DFT results

r2SCAN predicts that Co4PdGa5 [#123] has a resistivity times mean free path along worst axis of 57.5 ×10⁻¹⁶ Ω m².